## normal As–As bond in the vicinity of the GaAs(001)/Al₂O₃ interface (GaAs with As termination), 1.5 Å into the GaAs from interface 2, the lower As-terminated (001) face of GaAs against Al2O3, total charge 0, reaction: As-As + H2O → As-OH + H-As
r²SCAN + harmonic transition-state theory results
remark: one path at one site in one model; may include a change elsewhere in the stack; more than one step, with one saddle converged; only H's modes are counted, with one too many at the saddle; no tunnelling; not checked against measurements
kinetic isotope effect on the forward rate, hydrogen over deuterium (at 125 °C): 2.7
kinetic isotope effect on the forward rate, hydrogen over deuterium (at 400 °C): 1.7
kinetic isotope effect on the reverse rate, hydrogen over deuterium (at 125 °C): 1.3
kinetic isotope effect on the reverse rate, hydrogen over deuterium (at 400 °C): 1.1

## monoclinic HfO2 in P21/c, In on Hf's site next to interstitial Li, charge -1, spin 1/2, about C1 symmetry, nucleus: Hf with 7 O at 2.04 to 2.24 Å, 3.31 Å from the atom with the most spin
r²SCAN on HSE06 geometries results
remark: hardly checked against measurements for such a metal; this charge is never the stable one; the orbital term is left out, and may be large; the isotropic part lacks core polarization
isotropic ¹⁷⁷Hf hyperfine coupling a: 9.18 MHz
axial ¹⁷⁷Hf hyperfine coupling b (A∥ = a + 2b): -0.83 MHz

## CF2 adsorbed on α-cristobalite SiO2(101) with 4.9 NH2 per nm², coverage 0.61 per nm², intact
r²SCAN+rVV10 results
remark: the surface is metastable, as it has a lower form; at best metastable, as a reacted form is lower in r2SCAN+rVV10
shortest bond from adsorbate C to surface N: 1.54 Å
largest change in C-F bond length on adsorption: 0.101 Å

## initially bare Si(100), with buckled dimers (p(2×2)), after adsorbing 10.2 S per nm², 1.18 nm² cell
r²SCAN+rVV10 results
remark: a rebuilt layer, which a real surface needn't reach
mean Bader charge before the modification (surface Si bonded to 1 S of the added atoms): 0.02 e
mean length of the intact back bonds to Si before the modification (surface Si bonded to 1 S of the added atoms): 2.369 Å
mean length of the intact back bonds to Si after the modification (surface Si bonded to 1 S of the added atoms): 2.363 Å

## 4H-silicon carbide in P6₃mc, No. 186, Al–Al defect pair (Al_Si–Al_Si), 4H polytype, charge 0, spin 1, on the quasi-cubic site of Si and the quasi-cubic site of Si, about Cs symmetry, nucleus: C with 3 Si at 1.85 to 1.86 Å and 1 Al at 2.00 Å, 3.15 Å from the atom with the most spin, mean of 2 alike
DD-PBE0 on HSE06 geometries results
remark: the ground state is unsure; probably depends on the cell's size
isotropic ¹³C hyperfine coupling a: 6.09 MHz
axial ¹³C hyperfine coupling b (A∥ = a + 2b): 5.58 MHz
net spin on the atom (in its Voronoi cell): 0.135 electrons

## amorphous mixed oxide of indium, gallium and zinc in the atomic proportions 1:1:4, hydroxyl's O at interstitial H (charge +1)
r2SCAN results
remark: such values missed their lab check; a learned potential made the glass; most sites include a lasting rearrangement of the glass
size of the quadrupole coupling C_Q of ¹⁷O (mean over the 5 sites where it's bonded to 3 Zn): 5.30 MHz

## amorphous In-Zn-O with In:Zn = 2:1, O atom (bonded to 4 In; 3.12 Å from the defect) at an O vacancy (charge 0; the missing O was bonded to 3 In and 1 Zn; nearest metals In at 1.2 Å, In at 2.2 Å, In at 2.4 Å, Zn at 2.6 Å and In at 3.6 Å)
HSE06 on r²SCAN geometries results
remark: such values missed their lab check; a learned potential made the glass; it may ionize in a larger cell
quadrupole coupling C_Q of ¹⁷O: 2.88 MHz

## hexagonal gallium(III) nitride, Ga-site Ca (Ca_Ga), charge 0, spin 1/2, about Cs symmetry, nucleus: Ga with 4 N at 1.93 to 1.95 Å, 4.67 Å from the atom with the most spin, mean of 2 alike
r²SCAN on HSE06 geometries results
remark: the isotropic part lacks core polarization; in a test radical the isotropic part was over 25% off the all-electron value
isotropic ⁶⁹Ga hyperfine coupling a: -13.2 MHz
axial ⁶⁹Ga hyperfine coupling b (A∥ = a + 2b): 3.05 MHz

## solid Ca(C9H18N)2(tmeda) (C9H18N has SMILES CC1(C)CCCC(C)(C)[N-]1), molecular solid crystallizing in C2/c, primitive cell containing 2 formula units
rev-vdW-DF2 results
density: 1.095 g/cm³
lattice constant along the unique axis: 10.443 Å

## the gas-phase oxidative addition Ru(acac)2(CO) + SiH2Cl2 → RuH(SiHCl2)(acac)2(CO), acac: acetylacetonate
ωB97X-D3(BJ) results
remark: the bond is only partly broken in the product
Si-H distance (broken bond, in the product): 1.67 Å
Si-H Mayer bond order (broken bond, in the product): 0.49
Ru-Si distance (new bond in the product): 2.40 Å
Ru-Si Mayer bond order (new bond in the product): 0.69
Ru-H distance (new bond in the product): 1.62 Å
Ru-H Mayer bond order (new bond in the product): 0.51

## bare wurtzite ZnO(10-10), C atom (in CH3Al; bonded to 3 H and Al) of the adsorbed product of the step AlMe2* → AlMe* + Me* (earlier: AlMe3 monomer dissociates at its bond to Me), coverage 0.75 per nm²
HSE06 ΔSCF on r²SCAN+rVV10 geometries results
remark: not checked against measurements; the product may have lower forms
core-level C 1s binding-energy shift (relative to C bonded to 3 H and Al in gaseous AlMe3): -0.62 eV

## diffusion of the pair of substitutional Sb and a vacancy on Si sites along the Σ5 (310)[001] symmetric tilt grain boundary in fluorite CoSi2
r2SCAN results
remark: not checked against measurements
segregation energy from the same defect in bulk CoSi2 (negative if bound): -2.44 eV

## aqueous cleavage of the Si-N bond of Si(OSi(OH)3)(OH)2-NHSiH3 (a cluster model of nitride with silica on it) by F⁻ with NH4⁺, associative route in 1 M pre-associated etchant with 3 extra explicit solvent waters
r²SCAN-D4/SMD//B3LYP-D4 results
remark: this method missed its lab check
Gibbs energy of the reactant complex relative to the separated reactants (25 °C): -7.4 kJ/mol
Gibbs energy of the first transition state relative to the separated reactants (Si-F forms, 25 °C): 34.4 kJ/mol
Gibbs energy of the first intermediate relative to the separated reactants (adduct, 25 °C): 7.2 kJ/mol
Gibbs energy of the second transition state relative to the separated reactants (H transfer, 25 °C): 25.5 kJ/mol
Gibbs energy of the second intermediate relative to the separated reactants (adduct, 25 °C): 2.7 kJ/mol
Gibbs energy of the third intermediate relative to the separated reactants (adduct, 25 °C): 13.7 kJ/mol

## ZnEt2 adsorbed on bare anatase TiO2(001), coverage 0.78 per nm², reacted: split into ZnC2H5 (on O and Ti) and C2H5 (on Ti), 1 Zn-C bond opened
r²SCAN+rVV10 results
remark: not checked against measurements; the real surface's reconstruction is left out; the surface is metastable, as it has a lower form; other products may be lower
reactive adsorption energy from the gas (negative if exothermic): -2.28 eV

## wurtzite beryllia, Fe interstitial (Feᵢ)
G₀W₀@r²SCAN + r²SCAN relaxation energies results
remark: a lower state may be missing; not converged with the cell's size; less sure for a partly filled d or f shell; a charge may not be stable; an unsure finite-size correction; the host's gap may be too narrow; not checked against measurements
transition level above valence band (-2/-4): 10.40 eV

## bixbyite In2O3 in Ia-3, Tc on In's site, charge +3, spin 1/2, on the In site with 6 O at a mean 2.19 Å, about C2 symmetry, nucleus: In with 5 O at 2.08 to 2.20 Å, 3.48 Å from the atom with the most spin, mean of 2 alike
DD-PBE0 on HSE06 geometries results
net spin on the atom (in its Voronoi cell): 0.001 electrons